Computed values

compound & space group & case & method & result \\
\hline
Ag8 Au3 & - & (100)-oriented slab, thickness ≈ 9 Å, indexed as {510} in the underlying cubic cell & OFR2 & workfunction 4.23 eV \\
vanadium aluminum carbide MAX phase & #194 & copper on the vanadium site, site fraction 1/16 & HSEsol & DOS within ~0.4 eV of EF 0.374 states/eV per atom \\
chalcopyrite copper gallium diselenide & #122 & niobium on the gallium site, site fraction 1/10 & AM05 & computed HOMO-LUMO gap 0.000 eV \\
Sr2Pd5P2 & P4/mmm & - & r²SCAN+SOC & DOS within ~0.4 eV of EF 0.356 states/eV per atom \\